DFT results

crystal, functional, theoretical bandgap energy [eV], lab value
tetragonal CaTiO3, GW (G0W0 from r2SCAN), 4.16, "CaTiO3 (perovskite, Pnma): band gap = 3.5 eV (approximate)"